Computed values

orthorhombic InZr5 (Cmmm, #65); GGA-PBEsol; bulk modulus B_0 102 GPa
tetragonal C6Mo5Zr (P4/mmm, #123); PET-MAD-S 1.6 (machine-learned potential); bulk modulus B_0 291 GPa
hexagonal C2Nb4SbSi (P-6m2, #187); SevenNet-l3i5 (machine-learned potential); bulk modulus B_0 167 GPa
BeZnS2 (P-4m2); optB88-vdW; bulk modulus B_0 83 GPa
Co3Zn (P4/mmm); MACE-MPA-0 (machine-learned potential); bulk modulus B_0 170 GPa
monoclinic ordered Cs2.5Rb0.5AuBr2 (C2, #5); MACE-MPA-0 (machine-learned potential); bulk modulus B_0 9 GPa
CsSiTe3 (P-1); HISS+SOC; bulk modulus B_0 10 GPa
tetragonal BiGa2Sb (P-4m2, #115); GGA-PBEsol; bulk modulus B_0 46 GPa
trigonal Hf2N4NbTi (P3m1, #156); GGA-PBEsol; bulk modulus B_0 292 GPa
Ti6PtGa (Pm-3); PET-MAD-S 1.6 (machine-learned potential); bulk modulus B_0 129 GPa
tetragonal AgCu2Mg3 (P4/mmm, #123); PET-OMAD-S (machine-learned potential); bulk modulus B_0 70 GPa
tetragonal Ag2CdSiTe4 (I-42m, #121); PET-MAD-S 1.6+D3(BJ) (machine-learned potential); bulk modulus B_0 47 GPa
tetragonal AlNbTiW (I4/mmm, #139); PET-OMAD-S (machine-learned potential); bulk modulus B_0 157 GPa
CsMgAuTe2 (Cmme); PET-OMat-S (machine-learned potential); bulk modulus B_0 14 GPa
monoclinic ordered YBr2I0.5Cl0.5 (Cm, #8); rVV10; bulk modulus B_0 14 GPa
tetragonal Ta3VW4 (P4/mmm, #123); PET-OMAD-S (machine-learned potential); bulk modulus B_0 235 GPa